DFT results

According to ωB97X-D3(BJ), the reactant complex (RC) of the protolysis TaFI4(g) + HF(g) → TaF2I3(g) + HI(g) (spin singlet) has a Ta-I distance (bond that the reaction breaks) of 2.72 Å, a Ta-I Mayer bond order (bond that the reaction breaks) of 0.99, a H-F distance (bond that the reaction breaks) of 0.95 Å, a H-F Mayer bond order (bond that the reaction breaks) of 0.88, a Ta-F distance (bond that the reaction forms) of 2.48 Å and a Ta-F Mayer bond order (bond that the reaction forms) of 0.22.